Simulation summary

[PBEsol] Hf3C2 (space group P-3m1, no. 164): formation energy = -0.83 eV/atom
[PET-OMAD-S (machine-learned potential)] CsYMgSe3 (space group Cmcm, no. 63): formation energy = -1.59 eV/atom
[HSE06] W2Nb (space group Cmmm, no. 65) (remark: doubtful: it includes the strain energy of another functional's geometry): formation energy = -0.05 eV/atom
[HSE06] AgCuIn4 (space group P4/mmm, no. 123): formation energy = -0.04 eV/atom
[HSE06] HfNi2Cu (space group I-4m2, no. 119) (remark: doubtful: it includes the strain energy of another functional's geometry): formation energy = -0.34 eV/atom
[PBEsol] AgZn2AlS2O2 (space group Fmm2): formation energy = -1.15 eV/atom
[LDA] La2B2O4SeS (space group Cm, no. 8) (remark: doubtful: it includes the strain energy of another functional's geometry): formation energy = -2.74 eV/atom
[PBEsol] VMo2AlN4 (space group P3m1): formation energy = -0.75 eV/atom
[r2SCAN+D3(BJ)] Rb2NbF4 (space group Fmmm, no. 69) (remark: doubtful: it includes the strain energy of another functional's geometry): formation energy = -2.49 eV/atom
[PET-MAD-S 1.6 (machine-learned potential)] SnGeSi3 (space group R3m): formation energy = 0.11 eV/atom
[SevenNet-l3i5 (machine-learned potential)] Cs2KAl3Bi3H3 (space group R3, no. 146): formation energy = -0.28 eV/atom
[rVV10] GePbC3 (space group R-3m, no. 166): formation energy = 1.19 eV/atom
[SevenNet-0 (machine-learned potential)] Mg2SiGeSe6 (space group R3, no. 146): formation energy = -0.54 eV/atom
[PBEsol] Ti2Pt2GeSi (space group R3m, no. 160): formation energy = -0.94 eV/atom
[r²SCAN] ZrAuZn2 (space group Fm-3m, no. 225): formation energy = -0.32 eV/atom
[r2SCAN+D4] Bi2AsS2 (space group C2/m) (remark: doubtful: it includes the strain energy of another functional's geometry): formation energy = -0.32 eV/atom